Compound & Space group & Theory & Volume [Å³/atom] \\
\hline
AgNiSr2Si6 & Amm2, orthorhombic & MACE-MPA-0 (machine-learned potential) & 18.6 \\